Computed values

Task: estimate the r2SCAN+rVV10 result for the reaction Ru(EtCp)2 → Ru(EtCp)* + EtCp* (Ru(EtCp)2 = bis(ethylcyclopentadienyl)ruthenium) on aminated m-HfO₂(001) with 3.8 bridging NH₂/nm² and 3.8 bridging OH/nm² (1.06 nm² cell) (remark: not checked against measurements; the slab has a lower form).
Answer: reaction energy (from the separated reactants to the adsorbed products, with the surface annealed) 1.92 eV

Q: What does RPBE//r2SCAN+rVV10 give for the reaction MoO2(acac)2 → C10H13MoO6* + H* (by C-H scission, on the surface's metal atoms; MoO2(acac)2 = bis(acetylacetonato)dioxomolybdenum) on bare TiN(100) slab (1.78 nm² cell) (remark: r2SCAN+rVV10 missed its lab check on barriers; crowded by its periodic images)?
A: The transition-state energy (relative to the separated reactants) is -0.35 eV.